Calculated properties

compound; space group; case; theory; remark; substitution energy E_sub [eV]
AlBN2; Cm; S substituting for N (4-fold site), 1 in 16; rev-vdW-DF2; -; 4.72
Cs₂SiSe₄; P-1; Ga dopant on a Si site, 1 of 4 replaced; AM05; doubtful: it includes the strain energy of another functional's geometry; 0.96
CuBiOTe; P4/nmm; P substituting for Te, 1 in 8; PET-MAD-S 1.6 (machine-learned potential); -; 0.52
HfSnSi2O8; I-4m2; Ga substituting for Si (site 1 of 2), 1 in 6; PW91; doubtful: it includes the strain energy of another functional's geometry; 5.59
ordered Si₀.₅Ge₀.₂₅Sn₀.₂₅; R3m; C dopant on a Ge site, 1 of 7 replaced; PBEsol; doubtful: it includes the strain energy of another functional's geometry; 1.12
ordered Sc₀.₂₅In₀.₅Al₀.₂₅N; P-42m; Hg dopant on an Al site, 1 of 4 replaced; revPBE; doubtful: it includes the strain energy of another functional's geometry; 6.07
ordered Ga₀.₅Al₀.₅N; Pmn2₁; C dopant on a N site (next to 1 Al and 3 Ga), 1 of 16 replaced; MACE-MPA-0+D3(BJ) (machine-learned potential); -; 3.11
hcp Cd; P63/mmc; Pb substituting for Cd, under +2% of biaxial strain in the (0001) plane, 1 in 36; PBEsol; doubtful: it includes the strain energy of another functional's geometry; 1.03